{"formula": "ScCsGeBr₆", "sg": "#149", "case": "(112̄0) face, t_film = 10.5 Å", "xc": "r2SCAN", "average nearest-neighbour interatomic distance [angstrom]": 2.694, "film thickness measured between the outermost atomic centers [angstrom]": 10.67, "shortest interatomic distance [angstrom]": 2.450}
{"formula": "ZrRh5Al4", "sg": "P4/mmm", "case": "(101) surface, 8.7 Å film", "xc": "r2SCAN", "average nearest-neighbour interatomic distance [angstrom]": 2.507, "film thickness measured between the outermost atomic centers [angstrom]": 8.020, "shortest interatomic distance [angstrom]": 2.428}
{"formula": "CuEuOSe", "sg": "#129", "case": "(100) face, t_film = 3.9 Å", "xc": "PBEsol", "average nearest-neighbour interatomic distance [angstrom]": 2.263, "film thickness measured between the outermost atomic centers [angstrom]": 3.059, "shortest interatomic distance [angstrom]": 2.182}
{"formula": "GaGe₂Bi", "sg": "#122", "case": "(110) face, t_film = 4.2 Å", "xc": "r2SCAN", "average nearest-neighbour interatomic distance [angstrom]": 2.684, "film thickness measured between the outermost atomic centers [angstrom]": 3.051, "shortest interatomic distance [angstrom]": 2.640}
{"formula": "Ni₃Pt₂Co₂", "sg": "#160", "case": "(112̄0) face, t_film = 3.9 Å", "xc": "r2SCAN", "average nearest-neighbour interatomic distance [angstrom]": 2.387, "film thickness measured between the outermost atomic centers [angstrom]": 2.759, "shortest interatomic distance [angstrom]": 2.161}
{"formula": "CoPd₂K₂S₄", "sg": "#69", "case": "(110) face, t_film = 10.5 Å", "xc": "r2SCAN", "average nearest-neighbour interatomic distance [angstrom]": 2.471, "film thickness measured between the outermost atomic centers [angstrom]": 8.798, "shortest interatomic distance [angstrom]": 2.192}
{"formula": "Ir₄La₈Ba", "sg": "#12", "case": "(110) face, t_film = 4.1 Å", "xc": "PBEsol", "average nearest-neighbour interatomic distance [angstrom]": 2.771, "film thickness measured between the outermost atomic centers [angstrom]": 3.458, "shortest interatomic distance [angstrom]": 2.606}
{"formula": "Pb₄MgS₂Se₃", "sg": "#160", "case": "(112̄0) face, t_film = 4.2 Å", "xc": "HSE06", "remark": "doubtful: the cells may differ in a second way, such as a distortion that only some of them made, so their differences needn't come from the stated change", "average nearest-neighbour interatomic distance [angstrom]": 2.681, "film thickness measured between the outermost atomic centers [angstrom]": 2.115, "shortest interatomic distance [angstrom]": 2.504}
{"formula": "Ag₄Pd₃", "sg": "#71", "case": "(010) face, t_film = 7.9 Å", "xc": "r2SCAN", "average nearest-neighbour interatomic distance [angstrom]": 2.776, "film thickness measured between the outermost atomic centers [angstrom]": 6.140, "shortest interatomic distance [angstrom]": 2.717}
{"formula": "Sc6RuGe2", "sg": "P-62m", "case": "(10-10) surface, 18.7 Å film", "xc": "r2SCAN", "average nearest-neighbour interatomic distance [angstrom]": 2.771, "film thickness measured between the outermost atomic centers [angstrom]": 17.25, "shortest interatomic distance [angstrom]": 2.670}
{"formula": "AlLa₂Si", "sg": "#11", "case": "(110) face, t_film = 10.0 Å", "xc": "r2SCAN", "average nearest-neighbour interatomic distance [angstrom]": 2.783, "film thickness measured between the outermost atomic centers [angstrom]": 9.521, "shortest interatomic distance [angstrom]": 2.496}
{"formula": "MoTi₂CrN₄", "sg": "#156", "case": "(112̄0) face, t_film = 7.0 Å", "xc": "PBEsol", "average nearest-neighbour interatomic distance [angstrom]": 1.992, "film thickness measured between the outermost atomic centers [angstrom]": 5.599, "shortest interatomic distance [angstrom]": 1.851}
{"formula": "Pt₃Yb", "sg": "#221", "case": "(111) face, t_film = 9.3 Å", "xc": "r2SCAN", "remark": "doubtful", "average nearest-neighbour interatomic distance [angstrom]": 2.816, "film thickness measured between the outermost atomic centers [angstrom]": 7.668, "shortest interatomic distance [angstrom]": 2.798}
{"formula": "MgYAuAg", "sg": "F-43m", "case": "(110) surface, 7.3 Å film", "xc": "PBEsol", "average nearest-neighbour interatomic distance [angstrom]": 2.872, "film thickness measured between the outermost atomic centers [angstrom]": 4.963, "shortest interatomic distance [angstrom]": 2.806}
{"formula": "BeCs₄P₂", "sg": "#166", "case": "(112̄0) face, t_film = 14.9 Å", "xc": "HSE06", "average nearest-neighbour interatomic distance [angstrom]": 2.847, "film thickness measured between the outermost atomic centers [angstrom]": 12.68, "shortest interatomic distance [angstrom]": 1.991}
{"formula": "AlGaAs₂", "sg": "#44", "case": "(100) face, t_film = 9.3 Å", "xc": "r2SCAN", "average nearest-neighbour interatomic distance [angstrom]": 2.456, "film thickness measured between the outermost atomic centers [angstrom]": 9.487, "shortest interatomic distance [angstrom]": 2.420}